{"formula": "Ti5NbZn6", "sg": "Immm", "case": "(001) surface, 5.9 Å film", "xc": "PBEsol", "remark": "doubtful", "magnetization M [μ_B/atom]": 0.14}
{"formula": "MnGe4Se5", "case": "(100) film, about 9 Å thick, with Pb for the outermost Ge", "xc": "r²SCAN", "magnetization M [μ_B/atom]": 0.50}
{"formula": "Co2CuAl2(110) slab", "sg": "I4/mmm, tetragonal", "case": "film 8.0 angstroms in thickness", "xc": "PBEsol", "magnetization M [μ_B/atom]": 0.45}
{"formula": "ReCr2O6(101) slab", "sg": "P4_2/mnm, tetragonal", "case": "film 8.0 angstroms in thickness", "xc": "HISS", "magnetization M [μ_B/atom]": 0.78}